Computed values

With LDA, we obtain for PtS7Sn2TeV (space group Cm, no. 8) (remark: doubtful: it includes the strain energy of another functional's geometry) an energy of mixing from Sn3PtS7Te and V3PtS7Te in the R3m structure of 55.64 meV/atom.

As measured, bulk LiZnAs (F-43m) has a band gap of 1.5 eV (direct). Calculations on the (110) surface of half-Heusler LiZnAs (space group F-43m) (8.3 Å film) with HISS+SOC yield a calculated smallest direct gap of 1.972 eV.